First-principles data

With r²SCAN, we obtain for the coincidence interface of Cu(111) with Al-terminated α-Al2O3(0001) (matched at 13:4 surface cells, rotated by 13.9°, Al2O3 strained by -4.2% and -4.2%) (remark: this method missed its lab check; an idealized interface; the partner is strained, as a thick film wouldn't be) a work of adhesion of 1.06 J m-2 and a separation energy of the interface, with interfacial atoms staying on their original sides of 1.70 J m-2.